First-principles data

* Sc2HfIn (P4/mmm), (110) surface, 4.6 Å film: r2SCAN meta-GGA mean distance to the nearest neighbour 2.977 Å, distance between the film's outermost nuclei 2.317 Å, shortest distance between two atoms 2.915 Å